Simulation summary

crystal & system & functional & remark & energy relative to the monoclinic phase [meV per formula unit] \\
\hline
antipolar orthorhombic (Pbca) ZrO2 with Ba on 6.25% of the cation sites and Mo on 6.25% of the cation sites & stress-free, one quasi-random Zr28Ba2Mo2O64 cell & r2SCAN+rVV10 & not checked against measurements; the monoclinic phase is strongly distorted & 7.1 \\